First-principles data

Compound; Symmetry; Functional; Remark; Result
Li3SmS3; R-3, rhombohedral; r2SCAN shifted to the HSE06 gap; 4f levels left out; "onset of direct absorption at 1 per μm 4.14 eV; calculated onset above band gap 0.33 eV; onset of direct absorption at 10 per μm 4.30 eV; direct absorption at 589 nm 0.00 per μm; efficiency of an ideal solar cell 0.5 μm thick by direct absorption 0.0 %"
Ag4InBi; F-43m; r2SCAN meta-GGA; -; "mean Bader basin volume (Ag) 18.8 Å³; mean Bader basin volume (In) 22.8 Å³; mean Bader basin volume (Bi) 27.2 Å³"
KBiMgS3; P21/m, monoclinic; r2SCAN+rVV10 shifted to the HSE06 gap; -; "refractive index at 589 nm (at 19° from c) 2.32; refractive index at 589 nm (at 31° from a) 2.61; refractive index at 589 nm (along b) 2.70"
V3CoRh2; Cmmm, orthorhombic; r2SCAN meta-GGA; -; "shear modulus 86.7 GPa; Young's modulus 229 GPa; Poisson ratio 0.32; density 8.92 g/cm³; hydrostatic bulk modulus 210 GPa; universal anisotropy index 1.1"
CsTc(PO4)2; R-3, rhombohedral; HSE06 hybrid DFT; -; calculated least direct gap 1.65 eV
ZrMnNi6; P4/mmm, tetragonal; r2SCAN meta-GGA; -; "mean Bader basin volume (Zr) 11.9 Å³; mean Bader basin volume (Mn) 10.3 Å³; mean Bader basin volume (Ni) 12.4 Å³"
NbV7Mo4; P-1, triclinic; r2SCAN meta-GGA; -; "mean Bader basin volume (Nb) 16.3 Å³; mean Bader basin volume (V) 12.2 Å³; mean Bader basin volume (Mo) 17.9 Å³"
Mn2Rh3Ir3; Pmmm; r2SCAN meta-GGA; -; formation energy -0.23 eV/atom